[r2SCAN] ordered Ta0.5Nb0.5As0.25Sb0.75 [Pmm2]: DOS within ~0.2 eV of EF = 0.211 states/eV per atom
[HISS] D022 NbNi3: minimum optical phonon frequency ω_min at the Γ point (imaginary modes negative) = 190.1 cm^-1